Computed values

Within SevenNet-l3i5 (machine-learned potential), K2EuCdBiSb (I212121, no. 24) is found to have a Voigt–Reuss–Hill shear modulus of 7.81 GPa, an E_VRH of 20.35 GPa, a Poisson's ratio νH in the Hill approximation of 0.302, a longitudinal sound velocity vl (polycrystalline) of 2.358 km s⁻¹, a transverse wave speed cT in a polycrystalline solid of 1.256 km s⁻¹ and a θD from elastic constants of 124.7 K.